DFT results

Compound & Symmetry & Case & Functional & Remark & Result \\
\hline
CCl$_{4}$ & Cmc2$_{1}$ & - & HSE06+D3 & - & V/N 28.8 Å^3/atom \\
Y$_{4}$PSe$_{2}$O & P2/m & - & DFT (PBEsol) & - & V/N 20.4 Å^3/atom \\
BaPbTi$_{2}$O$_{6}$ & Amm2 & uniaxially strained by +2.4% along [010], zero transverse strain & SCAN & - & strain energy 5.181 meV per atom; longitudinal stress in uniaxial tension (+) or compression (−) 5.910 GPa \\
NaBi$_{2}$TaO$_{6}$ & R3 & R3 ordering, 29% unlike pairs & DFT (PBEsol) & - & energy per atom referenced to the R3-ordered phase with 100% unlike pairs 33.10 meV per atom \\
MnCoPd$_{2}$Ni$_{2}$ & P2/m & -0.75% strain applied along the [010] axis & DFT (PBEsol) & - & lattice parameter a 4.414 Å; lattice constant b 2.631 Å; unit cell dimension c 6.333 Å; theoretical density 10.04 g/cm^3; average distance from each atom to its closest neighbor 2.523 Å; shortest bond length from Ni to its first coordination sphere 2.499 Å \\
Sr$_{3}$Mg$_{2}$Ag$_{2}$Bi$_{4}$ & P$\bar{3}$m1 & (0001) in-plane biaxial strain of -2.4% & SCAN0 & - & calculated band gap E$_{g}$ 0.95 eV \\
MgTi$_{2}$O$_{4}$ & Cmcm & (001) in-plane biaxial strain of -1.5% & MS-B86bl & - & DOS near E$_{F}$ (about ±0.4 eV) 0.402 states/eV per atom \\
Mn$_{6}$FeGaC$_{2}$ & Fm$\bar{3}$m & - & PBEsol+DMFT & - & calculated band gap E$_{g}$ 0.00 eV \\
MgAl2SnO6 & P-3m1 & - & r2SCAN+D3(BJ) & - & absorption edge at α = 10 μm⁻¹ 5.361 eV; 589 nm reflectivity 8.645 %; refractive index at 589 nm 1.827; imaginary part of the refractive index at 589 nm 0.084; refractive index at 193 nm 1.977; imaginary part of the refractive index at 193 nm 0.284 \\
C$_{10}$H$_{8}$BrN$_{3}$O$_{2}$ & P2$_{1}$/m & +2% biaxial strain in (001), no Poisson relaxation & GW (G0W0@r2SCAN) & - & calculated direct band gap 5.067 eV \\
TiPt2SSe5 & P3m1 & - & HSE06+D3(BJ) & doubtful & calculated band gap E$_{g}$ 0.21 eV \\
Ti$_{2}$Ag & I4/mmm & uniaxially strained by +1.5% along [100], zero transverse strain & hybrid DFT (HSE06) & - & DOS near E$_{F}$ (about ±0.2 eV) 0.371 states/eV per atom; average electron speed at the Fermi level 5.281 10⁵ m/s \\
Nb$_{3}$WPt$_{8}$ & Immm & - & hybrid DFT (HSE06) & - & DOS near E$_{F}$ (about ±0.4 eV) 0.331 states/eV per atom \\
CaSeO4 & I41/a & - & DFT (PBEsol) & - & V/N 12.3 Å^3/atom \\
Ni$_{2}$Si & Fm$\bar{3}$m & keeping the Pd$_{2}$Si lattice & DFT (PBEsol) & - & min. optical phonon freq. at Γ (imag. as negative) 142.2 cm⁻¹ \\
KTaN$_{2}$ & Fd$\bar{3}$m & - & DFT (r2SCAN) & - & absorption edge at α = 10 μm⁻¹ 2.770 eV; 589 nm reflectivity 19.86 %; refractive index at 589 nm 2.608; imaginary part of the refractive index at 589 nm 0.003; refractive index at 193 nm 1.759; imaginary part of the refractive index at 193 nm 0.731 \\
TiSe & Pnma & - & DFT (r2SCAN) & - & first-shell Se bond distance (max.) 2.789 Å \\
Cu3CdSn2O6 & P4mm & - & r2SCAN+rVV10 & - & E$_{form}$ -0.91 eV/atom \\
PbMgSn$_{2}$SeS$_{3}$ & Cm & - & DFT (r2SCAN) & doubtful & CBM effective mass 0.30 m₀ \\
Ti$_{5}$Cr$_{3}$ & P4/mmm & - & DFT (r2SCAN) & - & DOS near E$_{F}$ (about ±0.2 eV) 1.538 states/eV per atom \\
In$_{2}$GaAlP$_{4}$ & R3m & (0001) in-plane biaxial strain of -0.8% & GFN1-xTB (tight binding) & - & V/N 23.7 Å^3/atom \\
BaVAsO6 & P312 & - & DFT (LDA) & - & calculated direct band gap 1.361 eV \\
ZrMoWO$_{8}$ & Cm & at 6 GPa & DFT (LDA) & - & CBM effective mass 1.87 m₀ \\
HgKN3O6 & R3 & - & DFT (r2SCAN) & - & CBM effective mass 0.57 m₀ \\